{"formula": "IrRu", "sg": "No. 123", "xc": "PBE", "density of states within about 0.2 eV of the Fermi level [states/eV per atom]": 0.934, "mean Fermi velocity [10⁵ m/s]": 6.691}
{"formula": "TaFeBa₂O₆", "sg": "No. 123", "xc": "revPBE", "remark": "not the ground state", "density of states within about 0.2 eV of the Fermi level [states/eV per atom]": 0.229, "spin polarisation near the Fermi level [%]": -52.42, "largest spin moment on one atom [μB]": 3.520}
{"formula": "MnTe", "sg": "No. 194", "case": "(112̄0) plane strained biaxially by +1.5%, remaining dimensions unchanged", "xc": "LDA", "remark": "doubtful", "density of states within about 0.2 eV of the Fermi level [states/eV per atom]": 0.180}
{"formula": "rock-salt ScSb", "xc": "rev-vdW-DF2", "density of states within about 0.2 eV of the Fermi level [states/eV per atom]": 0.178, "mean Fermi velocity [10⁵ m/s]": 6.555}
{"formula": "MoGeSi", "sg": "No. 63", "case": "under biaxial strain of -2% in the (010) plane", "xc": "PBEsol", "density of states within about 0.2 eV of the Fermi level [states/eV per atom]": 0.159}
{"formula": "Ba2Sn3", "sg": "Immm", "case": "+1.6% biaxial strain in the (010) plane, other dimensions held", "xc": "PBEsol", "density of states within about 0.2 eV of the Fermi level [states/eV per atom]": 0.580, "energy relative to the unstrained cell [meV/atom]": 4.413, "mean in-plane stress, positive in tension [GPa]": 1.254}
{"formula": "TaCrS₂Se₂", "sg": "No. 156", "case": "under biaxial strain of +0.75% in the (0001) plane", "xc": "rev-vdW-DF2", "density of states within about 0.2 eV of the Fermi level [states/eV per atom]": 0.543, "energy relative to the unstrained cell [meV/atom]": 1.403, "mean in-plane stress, positive in tension [GPa]": 1.602}
{"formula": "SnCuBi₂", "sg": "No. 6", "xc": "LDA", "density of states within about 0.2 eV of the Fermi level [states/eV per atom]": 0.521}
{"formula": "TiNbSe₃Te", "sg": "No. 156", "case": "(0001) plane strained biaxially by +1.5%, remaining dimensions unchanged", "xc": "r²SCAN+rVV10", "remark": "doubtful: the average over energy may be far from the value at the Fermi level itself, and can even change the other way", "density of states within about 0.2 eV of the Fermi level [states/eV per atom]": 0.820}
{"formula": "HfZrVSe6", "case": "sheet", "xc": "PBE", "density of states within about 0.2 eV of the Fermi level [states/eV per atom]": 0.572, "spin polarisation near the Fermi level [%]": 26.62, "largest spin moment on one atom [μB]": 2.314}
{"formula": "Ti2CuAl", "sg": "P4/mmm", "case": "+1% biaxial strain in the (001) plane", "xc": "LDA", "density of states within about 0.2 eV of the Fermi level [states/eV per atom]": 1.004}
{"formula": "Nb2WMo2", "sg": "I4/mmm", "case": "-1.5% uniaxial strain along [100]", "xc": "PBE", "density of states within about 0.2 eV of the Fermi level [states/eV per atom]": 0.536, "energy relative to the unstrained cell [meV/atom]": 4.020, "uniaxial stress, positive in tension [GPa]": -5.133}
{"formula": "SnCdLi", "sg": "No. 194", "xc": "revPBE+D3(BJ)", "remark": "doubtful", "density of states within about 0.2 eV of the Fermi level [states/eV per atom]": 0.372}
{"formula": "VMoN₂", "sg": "No. 123", "xc": "WC", "density of states within about 0.2 eV of the Fermi level [states/eV per atom]": 0.752, "mean Fermi velocity [10⁵ m/s]": 4.245}
{"formula": "Ta₂NbHfSi₂", "sg": "No. 38", "case": "external pressure of 6 GPa", "xc": "PBE", "density of states within about 0.2 eV of the Fermi level [states/eV per atom]": 0.676}
{"formula": "SnIn₂AgAu₄", "sg": "No. 25", "xc": "PBE", "density of states within about 0.2 eV of the Fermi level [states/eV per atom]": 0.305}
{"formula": "Pb₃Si₂C₃", "sg": "No. 6", "xc": "PBEsol", "density of states within about 0.2 eV of the Fermi level [states/eV per atom]": 0.294}
{"formula": "VTiSi₄", "sg": "No. 38", "case": "under biaxial strain of +2.4% in the (010) plane", "xc": "vdW-DF-cx", "density of states within about 0.2 eV of the Fermi level [states/eV per atom]": 0.509}
{"formula": "W₂CrCN₂", "sg": "No. 38", "xc": "r²SCAN", "density of states within about 0.2 eV of the Fermi level [states/eV per atom]": 0.426}
{"formula": "nickeline (NiAs)", "sg": "No. 194", "case": "external pressure of 7.5 GPa", "xc": "LDA", "density of states within about 0.2 eV of the Fermi level [states/eV per atom]": 0.513, "mean Fermi velocity [10⁵ m/s]": 6.024}
{"formula": "CrZrHfN₃", "sg": "No. 44", "xc": "PBEsol", "remark": "doubtful", "density of states within about 0.2 eV of the Fermi level [states/eV per atom]": 0.424}
{"formula": "W₂VGe₃Si₃", "sg": "No. 107", "xc": "optB88-vdW", "density of states within about 0.2 eV of the Fermi level [states/eV per atom]": 0.320}
{"formula": "GaSe", "sg": "No. 194", "case": "under biaxial strain of +2% in the (112̄0) plane", "xc": "WC+SOC", "density of states within about 0.2 eV of the Fermi level [states/eV per atom]": 0.311}
{"formula": "GaYN₂", "sg": "No. 123", "xc": "PBEsol", "remark": "doubtful", "density of states within about 0.2 eV of the Fermi level [states/eV per atom]": 0.137}
{"formula": "Zr₂Hf₂C₃N", "sg": "No. 160", "case": "uniaxial [0001] strain of +1%", "xc": "AM05", "density of states within about 0.2 eV of the Fermi level [states/eV per atom]": 0.165}
{"formula": "Ti₃BaO₆", "sg": "No. 123", "xc": "PBE", "density of states within about 0.2 eV of the Fermi level [states/eV per atom]": 0.364, "spin polarisation near the Fermi level [%]": 55.83, "largest spin moment on one atom [μB]": 1.465}
{"formula": "trigonal Bi₂Pt", "sg": "No. 157", "case": "under biaxial strain of -3% in the (0001) plane", "xc": "PBE", "density of states within about 0.2 eV of the Fermi level [states/eV per atom]": 0.345, "mean in-plane stress, positive in tension [GPa]": -3.181}
{"formula": "InBAsSb", "sg": "No. 25", "xc": "PBEsol", "density of states within about 0.2 eV of the Fermi level [states/eV per atom]": 0.418, "mean Fermi velocity [10⁵ m/s]": 6.546}
{"formula": "ScBa₆Na", "sg": "No. 187", "xc": "SCAN", "density of states within about 0.2 eV of the Fermi level [states/eV per atom]": 1.853}
{"formula": "WHfSe₂Te₂", "sg": "No. 156", "xc": "rev-vdW-DF2", "density of states within about 0.2 eV of the Fermi level [states/eV per atom]": 0.293}
{"formula": "Pb₃NiP₄", "sg": "No. 121", "xc": "PBE", "density of states within about 0.2 eV of the Fermi level [states/eV per atom]": 0.244}
{"formula": "HfNiGe2Si2", "sg": "C2", "xc": "PBE", "density of states within about 0.2 eV of the Fermi level [states/eV per atom]": 0.511}